Calculated properties

tetragonal BaCa2LaAu [P4/mmm] / DFT (r2SCAN) / per-atom electron population of the occupied Ba(5p) states: 6.0 / barium 5p band centre (filled states only, Fermi level at zero): -14.62 eV / per-atom electron population of the occupied La(5d) states: 2.6 / lanthanum 5d band centre (filled states only, Fermi level at zero): -1.28 eV / per-atom electron population of the occupied La(4f) states: 0.1 / lanthanum 4f band centre (filled states only, Fermi level at zero): -1.82 eV
monoclinic Zr6NbAl5 [P2/m] / DFT (r2SCAN) / average net Bader charge per Zr atom: 0.81 e / average net Bader charge per Nb atom: -0.60 e / average net Bader charge per Al atom: -0.85 e
triclinic C8H13CuN5O7 [P-1] / r2SCAN+rVV10 shifted to the HSE06 gap / optical absorption edge at 1 μm⁻¹ (direct transitions only): 4.40 eV / calculated absorption edge offset above E_g: 0.75 eV / optical absorption edge at 10 μm⁻¹ (direct transitions only): 5.22 eV / α_dir(589 nm): 0.00 per μm / theoretical maximum power conversion efficiency of a 0.5 μm thick solar cell from direct absorption: 0.1 %
monoclinic Tl2ErBr5 [C2/c] / r2SCAN+rVV10 (remark: 4f levels left out) / E_above_hull: 9 meV per atom / ρ: 6.13 g/cc / SOC-corrected formation energy: -1.498 eV atom⁻¹